DFT results

The band of the rock of CH3 bonded to N (the 2nd highest in wavenumber of 3 such; one mode per cell) at the reacting site before the step SiMe3* → SiMe2* + Me* (earlier: SiMe3(NMe2) dissociates at its bond to NMe2) on bare (0001)-oriented Ru (1.0 nm² surface cell) was studied in rev-vdW-DF2 (remark: such values missed their lab check in r2SCAN+rVV10), where its harmonic vibrational frequency equals 1083 cm^-1. Within rev-vdW-DF2, the band of the Si-O stretch of O bonded to Mo and Si (mixed with the Mo-O stretch of O bonded to Mo and Si; motion of the slab's own bonds; one mode per cell) at the reacting site after the step O-H* + MoO2Cl2 → O-MoO2Cl* + HCl on OH-terminated Si(111) (one OH per surface Si atom) (1.2 nm² surface cell) (remark: an idealized termination; the product may have lower forms) is found to have a harmonic vibrational frequency of 484 cm^-1. Within r²SCAN+rVV10, a gain peak (mostly the umbrella of CH3 bonded to C) in the infrared difference spectrum (after less before, reacting groups only, field normal to the surface, 20 cm-1 line width) of the step O-H* + O-Si(nPr)Cl2* → (O)2Si(nPr)Cl* + HCl (earlier: Si(nPr)Cl3 binds at O-H and loses Cl as HCl) on OH-terminated amorphous SiO₂ (4.1 OH nm⁻²) (1.5 nm² surface cell) (remark: such values missed their lab check in r2SCAN+rVV10; one small patch, and a learned potential made the glass; the product may have lower forms) is found to have a harmonic vibrational frequency of 1396 cm^-1. Within rev-vdW-DF2, the band of the rock of CH3 bonded to N (mixed with the antisymmetric N-C stretch of CH3 bonded to N; the 3rd highest in wavenumber of 3 such; 6 modes per cell) at the reacting site after the step O-H* + Hf(NMe2)4 → O-Hf(NMe2)3* + HNMe2 on OH/H-terminated AlN(10-10) (one OH on each surface Al, one H on each surface N) (0.9 nm² surface cell) (remark: the product may have lower forms) is found to have an intensity-weighted ⟨ν̃_harm⟩ of 1051 cm^-1. Within HSE06 at r²SCAN's lattice, a H interstitial neighboring interstitial O in hexagonal lanthanum oxide (charge +1, at a 6-fold site of O, C1 symmetry, local vibrational mode: the 2nd highest of 4, a bend or wag of H across its bond to O) is found to have a harmonic frequency of 1109 cm^-1. The band of the skeletal bend at CH bonded to two C and Ru (mixed with the antisymmetric Ru-C stretch of CH bonded to two C and Ru; the lower in wavenumber of 2 such; 2 modes per cell) at the reacting site after the step RuCp2 → Ru(C5H5)* + C5H5* on bare (111)-oriented Ir (1.0 nm² surface cell) was studied in r²SCAN+rVV10 (remark: such values missed their lab check in r2SCAN+rVV10; the product may have lower forms), where its intensity-weighted ⟨ν̃_harm⟩ equals 578 cm^-1 and its harmonic vibrational frequency upon H-to-D isotopic substitution equals 509 cm^-1. The band of the Ga-O stretch of OH bonded to Ga (one mode per cell) at the reacting site before the step O-AlCl2* + H2O → O-AlCl(OH)* + HCl (earlier: AlCl3 monomer binds at O-H and loses Cl as HCl) on OH-terminated amorphous InGaZnO₄ (6.9 OH nm⁻²) (1.2 nm² surface cell) was studied in rev-vdW-DF2 (remark: such values missed their lab check in r2SCAN+rVV10; one small patch, and a learned potential made the glass), where its harmonic vibrational frequency equals 596 cm^-1. The band of the antisymmetric N-H stretch of weakly hydrogen-bonded NH2 bonded to Hf and Si (2 modes per cell) at the reacting site after the step N-HfCl3* + N2H4 → N-HfCl2(NHNH2)* + HCl (earlier: HfCl4 binds at N-H and loses Cl as HCl) on β-Si₃N₄(0001) with 6.0 NH₂/nm² and 6.0 NH/nm² (1.5 nm² surface cell) was studied in rev-vdW-DF2 (remark: such values missed their lab check in r2SCAN+rVV10; the product may have lower forms), where its intensity-weighted ⟨ν̃_harm⟩ equals 3432 cm^-1. O on P's site next to O on P's site in zinc-blende GaP (space group F-43m) (charge +2, C2v symmetry, local vibrational mode: the 6th highest of 6 found about its light atoms, shared by the defect's O and O, in a phonon gap) was studied in r2SCAN (remark: its lab check passed, but had no case like this), where its harmonic frequency equals 278 cm^-1 and its harmonic mode frequency ω (¹⁸O/¹⁸O defect instead of ¹⁶O/¹⁶O) equals 269 cm^-1. Within PBEsol, O substituting for S in molybdenite (molybdenum disulfide) (space group P6₃/mmc, hexagonal) (2H polytype, at the measured lattice, charge 0, C3v symmetry, local vibrational mode: the 2nd highest of 3, 2-fold degenerate) (remark: may lie within the host's longitudinal optical band) is found to have a harmonic frequency of 483 cm^-1. Within r²SCAN+rVV10, the band of the torsion of OH bonded to Hf (one mode per cell) at the reacting site before the step O-H* + HfCl4 → O-HfCl3* + HCl on OH-terminated amorphous HfO₂ (6.7 OH nm⁻²) (1.2 nm² surface cell) (remark: such values missed their lab check in r2SCAN+rVV10; one small patch, and a learned potential made the glass) is found to have a harmonic vibrational frequency of 676 cm^-1 and a harmonic vibrational frequency upon H-to-D isotopic substitution of 472 cm^-1. The band of the Si-Si stretch of SiH2 bonded to two Si (mixed with the Si-Si stretch of SiH3 bonded to Si; one mode per cell) at the reacting site after the step Si2H6(g) → Si2H5* + H* (at the two atoms of one dimer (bare Si and bare Si)) on clean Si0.5Ge0.5(001)-2×1 (2.5 nm² cell) was studied in rev-vdW-DF2 (remark: the product may have lower forms), where its harmonic vibrational frequency equals 455 cm^-1. Within r2SCAN, N substituting for O neighboring an O vacancy in rhombohedral perovskite lanthanum aluminate (charge +3, C1 symmetry, further mode above the host's phonon bands: the 2nd highest of 3, largest on an O with 2 Al and 3 La as neighbours) is found to have a harmonic frequency of 846 cm^-1. Within RPBE at r²SCAN's lattice, a F interstitial neighboring a F interstitial in α-gallium nitride (charge -2, Cs symmetry, local vibrational mode: the 3rd highest of 3 found about its light atoms, shared by the defect's F and F, in a phonon gap) (remark: its lab check passed, but had no case like this) is found to have a vibrational wavenumber in the harmonic approximation using a cell with 72 sites and a single k point of 356 cm^-1. Within PBEsol at r²SCAN's lattice, Na substituting for Cd neighboring a H interstitial in zinc-blende cadmium telluride (charge 0, C3v symmetry, local vibrational mode: the 3rd highest of 4, 2-fold degenerate) is found to have a vibrational wavenumber in the harmonic approximation using a cell with 64 sites and a single k point of 191 cm^-1. C substituting for As neighboring a B vacancy in zinc-blende boron arsenide (charge 0, C3v symmetry, local vibrational mode: the 3rd highest of 5, mostly of atoms other than the defect's C, 2-fold degenerate, in a phonon gap) was studied in HSE06 at r²SCAN's lattice (remark: its lab check passed, but had no case like this; another spin is lower in r2SCAN), where its vibrational wavenumber in the harmonic approximation using a cell with 64 sites and a single k point equals 546 cm^-1. Within HSE06 at r²SCAN's lattice, interstitial B in cubic boron nitride (charge -1, Cs but nearly C2v symmetry, local vibrational mode: the 2nd highest of 3, mostly of atoms other than the defect's B) is found to have a harmonic frequency of 1541 cm^-1. The band of the bend of SiH bonded to three Si (mixed with the bend of SiH bonded to Ge and two Si; 2 modes per cell) at the reacting site before the step H* + H* → H2(g) (at the two atoms of one dimer (Si-H and Si-H)) on otherwise clean Si0.75Ge0.25(001)-2×1 (2.4 nm² surface cell) was studied in rev-vdW-DF2, where its intensity-weighted ⟨ν̃_harm⟩ equals 600 cm^-1. Within PBEsol at r²SCAN's lattice, P substituting for Si neighboring an O interstitial in 4H-silicon carbide (4H polytype, charge -1, Cs symmetry, local vibrational mode: the 2nd highest of 5, mostly of atoms other than the defect's O and P, in a phonon gap) (remark: its lab check passed, but had no case like this) is found to have a harmonic frequency of 672 cm^-1. Al substituting for Zn neighboring a Zn vacancy in zinc-blende ZnTe (charge -1, Cs symmetry, local vibrational mode: the 2nd highest of 3) was studied in PBEsol at r²SCAN's lattice, where its vibrational wavenumber in the harmonic approximation using a cell with 64 sites and a single k point equals 282 cm^-1. N on Se's site next to N on Se's site in 2H-WSe2 (space group P63/mmc) (2H polytype, at the measured lattice, charge 0, Cs symmetry, local vibrational mode: the 5th highest of 8) was studied in r2SCAN, where its harmonic frequency equals 547 cm^-1 and its ω_harm (¹⁴N → ¹⁵N at both defect N sites) equals 529 cm^-1.